Computed values

With r2SCAN, we obtain for NbAl3 (niobium trialuminide) in I4/mmm, tetragonal (D0₂₂ structure, uniaxial strain (not stress) normal to (001), lateral lattice constrained) an elastic strain energy per atom under a tensile strain of 1.2% of 2.0 meV atom⁻¹, an elastic strain energy per atom under a tensile strain of 3% of 12.3 meV atom⁻¹, an elastic strain energy per atom under a tensile strain of 6% of 46.6 meV atom⁻¹, an elastic strain energy per atom under a tensile strain of 9% of 99.1 meV atom⁻¹, an elastic strain energy per atom under a tensile strain of 12% of 166.3 meV atom⁻¹ and an elastic strain energy per atom under a tensile strain of 15% of 244.8 meV atom⁻¹.